Computed values

| Crystal | Case | Method | Remark | Result |
|---|---|---|---|---|
| La2Si2O7 glass | one Ne atom, one amorphous cell, at the diffusion path's bottleneck, nearest atom 1.87 Å from its center in the gas-free matrix, minimum penetrant–matrix distance Ne–O 2.37 Å | rev-vdW-DF2 on r²SCAN+rVV10 geometries | not checked against measurements; a learned potential made the glass; bonds of the glass change; the gas only turns or shifts at the saddle; counted from a lower form of the glass; a structure isn't fully relaxed; the top is approximate, as no saddle converged | overall diffusion barrier along the optimal minimum-energy path (MEP) through the glass, referenced to the lowest-energy site 1.38 eV |
| LaAlO3 glass | one Ne atom | PBE0-D3(BJ) on r²SCAN+rVV10 geometries | not checked against measurements; a learned potential made the glass; in some cells the top is approximate, as no saddle converged, or a structure isn't fully relaxed, or a lower site may be missing | median percolation barrier for diffusion through 5 glass cells, each measured from its deepest site 1.57 eV |